{"compound": "Ca2MnAlO5", "space_group": "Ima2", "method": "r2SCAN+U", "magnitude of the Mn quadrupole coupling constant [MHz]": 10.7, "position of the highest-frequency peak in the manganese NQR spectrum [MHz]": 3.21, "electric field gradient Vzz at Al [×10²¹ V/m²]": -2.47, "EFG asymmetry (Al)": 0.28, "magnitude of the Al quadrupole coupling constant [MHz]": 8.74, "position of the highest-frequency peak in the aluminum NQR spectrum [MHz]": 2.58}
{"compound": "Rb2KPuO5", "space_group": "Immm", "method": "r2SCAN+U", "magnitude of the K quadrupole coupling constant [MHz]": 4.38, "position of the highest-frequency peak in the potassium NQR spectrum [MHz]": 2.19}
{"compound": "Mg3Ir2PtIn3", "space_group": "P-62m", "method": "r2SCAN", "magnitude of the In quadrupole coupling constant [MHz]": 138, "position of the highest-frequency peak in the indium NQR spectrum [MHz]": 22.6}
{"compound": "LaPdGa", "space_group": "Pnma", "method": "r2SCAN", "magnitude of the Pd quadrupole coupling constant [MHz]": 244, "position of the highest-frequency peak in the palladium NQR spectrum [MHz]": 73.3, "electric field gradient Vzz at Ga [×10²¹ V/m²]": -4.15, "EFG asymmetry (Ga)": 1, "magnitude of the Ga quadrupole coupling constant [MHz]": 17.1, "position of the highest-frequency peak in the gallium NQR spectrum [MHz]": 9.89}
{"compound": "NbVP", "space_group": "P-62m", "method": "r2SCAN", "magnitude of the V quadrupole coupling constant [MHz]": 1.64, "position of the highest-frequency peak in the vanadium NQR spectrum [MHz]": 0.320}
{"compound": "Rb2Ni2CoS4", "space_group": "Fmmm", "method": "r2SCAN", "magnitude of the Ni quadrupole coupling constant [MHz]": 47.0, "position of the highest-frequency peak in the nickel NQR spectrum [MHz]": 24.4, "electric field gradient Vzz at Co [×10²¹ V/m²]": -12.1, "EFG asymmetry (Co)": 0.57, "magnitude of the Co quadrupole coupling constant [MHz]": 123, "position of the highest-frequency peak in the cobalt NQR spectrum [MHz]": 25.5}
{"compound": "TiTaNiAu", "space_group": "P4mm", "method": "r2SCAN", "magnitude of the Ta quadrupole coupling constant [MHz]": 1154, "position of the highest-frequency peak in the tantalum NQR spectrum [MHz]": 247, "electric field gradient Vzz at Ni [×10²¹ V/m²]": -3.81, "EFG asymmetry (Ni)": 0.00, "magnitude of the Ni quadrupole coupling constant [MHz]": 14.9, "position of the highest-frequency peak in the nickel NQR spectrum [MHz]": 7.45}
{"compound": "ScRh3Ga2", "space_group": "Cmmm", "method": "r2SCAN", "magnitude of the Ga quadrupole coupling constant [MHz]": 5.13, "position of the highest-frequency peak in the gallium NQR spectrum [MHz]": 2.68}
{"compound": "La2MgIr3P4", "space_group": "P-4m2", "method": "r2SCAN", "magnitude of the Mg quadrupole coupling constant [MHz]": 0.696, "position of the highest-frequency peak in the magnesium NQR spectrum [MHz]": 0.209}
{"compound": "Na2Cr2NpS6", "space_group": "C2/m", "method": "r2SCAN", "magnitude of the Cr quadrupole coupling constant [MHz]": 2.78, "position of the highest-frequency peak in the chromium NQR spectrum [MHz]": 1.43}
{"compound": "ScGe", "space_group": "Cmcm", "method": "r2SCAN", "magnitude of the Ge quadrupole coupling constant [MHz]": 40.9, "position of the highest-frequency peak in the germanium NQR spectrum [MHz]": 6.81}
{"compound": "NaGaSeS", "space_group": "I212121", "method": "r2SCAN+rVV10", "magnitude of the S quadrupole coupling constant [MHz]": 17.3, "position of the highest-frequency peak in the sulfur NQR spectrum [MHz]": 9.85}
{"compound": "Mg2CoRuSb2", "space_group": "Ibam", "method": "r2SCAN", "magnitude of the Co quadrupole coupling constant [MHz]": 30.2, "position of the highest-frequency peak in the cobalt NQR spectrum [MHz]": 6.47, "electric field gradient Vzz at Ru [×10²¹ V/m²]": 1.64, "EFG asymmetry (Ru)": 0.68, "magnitude of the Ru quadrupole coupling constant [MHz]": 18.2, "position of the highest-frequency peak in the ruthenium NQR spectrum [MHz]": 5.09}
{"compound": "K2NiAs2", "space_group": "Cmcm", "method": "r2SCAN+rVV10", "magnitude of the As quadrupole coupling constant [MHz]": 140, "position of the highest-frequency peak in the arsenic NQR spectrum [MHz]": 70.1}
{"compound": "KLiHgS2", "space_group": "I-4m2", "method": "r2SCAN", "magnitude of the Li quadrupole coupling constant [MHz]": 0.044, "position of the highest-frequency peak in the lithium NQR spectrum [MHz]": 0.022, "electric field gradient Vzz at S [×10²¹ V/m²]": -9.11, "EFG asymmetry (S)": 0.78, "magnitude of the S quadrupole coupling constant [MHz]": 15.3, "position of the highest-frequency peak in the sulfur NQR spectrum [MHz]": 8.38}
{"compound": "ScHfWO6", "space_group": "P42nm", "method": "r2SCAN+U", "magnitude of the Hf quadrupole coupling constant [MHz]": 1710, "position of the highest-frequency peak in the hafnium NQR spectrum [MHz]": 362, "electric field gradient Vzz at W [×10²¹ V/m²]": -11.7, "EFG asymmetry (W)": 0.70}
{"compound": "Sc3Ga4Ge2", "space_group": "P-62m", "method": "r2SCAN", "magnitude of the Ge quadrupole coupling constant [MHz]": 41.3, "position of the highest-frequency peak in the germanium NQR spectrum [MHz]": 6.89}
{"compound": "Cs2PtI4", "space_group": "I4/mmm", "method": "r2SCAN+rVV10", "magnitude of the I quadrupole coupling constant [MHz]": 978, "position of the highest-frequency peak in the iodine NQR spectrum [MHz]": 291}
{"compound": "Ti2Ni2Zn3", "space_group": "R-3m", "method": "r2SCAN", "magnitude of the Ni quadrupole coupling constant [MHz]": 0.306, "position of the highest-frequency peak in the nickel NQR spectrum [MHz]": 0.153}
{"compound": "CsMgI3", "space_group": "P63/mmc", "method": "r2SCAN+rVV10", "magnitude of the Mg quadrupole coupling constant [MHz]": 0.399, "position of the highest-frequency peak in the magnesium NQR spectrum [MHz]": 0.120, "electric field gradient Vzz at I [×10²¹ V/m²]": -15.9, "EFG asymmetry (I)": 0.48, "magnitude of the I quadrupole coupling constant [MHz]": 265, "position of the highest-frequency peak in the iodine NQR spectrum [MHz]": 76.3}
{"compound": "Sr2LaPt4Sn3", "space_group": "P-4m2", "method": "r2SCAN", "magnitude of the La quadrupole coupling constant [MHz]": 95.9, "position of the highest-frequency peak in the lanthanum NQR spectrum [MHz]": 20.6}
{"compound": "NaHg2InS4", "space_group": "I-42m", "method": "r2SCAN+rVV10", "magnitude of the In quadrupole coupling constant [MHz]": 4.13, "position of the highest-frequency peak in the indium NQR spectrum [MHz]": 0.688, "electric field gradient Vzz at S [×10²¹ V/m²]": -10.3, "EFG asymmetry (S)": 0.01, "magnitude of the S quadrupole coupling constant [MHz]": 17.3, "position of the highest-frequency peak in the sulfur NQR spectrum [MHz]": 8.64}
{"compound": "Pd2InSi", "space_group": "Pmmn", "method": "r2SCAN", "magnitude of the In quadrupole coupling constant [MHz]": 111, "position of the highest-frequency peak in the indium NQR spectrum [MHz]": 18.5, "electric field gradient Vzz at Si [×10²¹ V/m²]": -3.10, "EFG asymmetry (Si)": 0.92}
{"compound": "VRh5Zn2", "space_group": "I4/mmm", "method": "r2SCAN", "magnitude of the Zn quadrupole coupling constant [MHz]": 3.36, "position of the highest-frequency peak in the zinc NQR spectrum [MHz]": 1.01}